{"compound": "clean β-Mo2N(001)", "system": "ordered monolayer of the carboxylic acid C13H26O2 (R-COOH → RCOO* + ½ H2, R = dodecyl)", "method": "r2SCAN+rVV10 on rev-vdW-DF2 geometries", "remark": "this kind of calculation missed its lab check; r2SCAN+rVV10's magnetism here may be an artefact", "more stable of the coverages 3.69 and 5.54 by energy per molecule [molecules/nm²]": 5.54}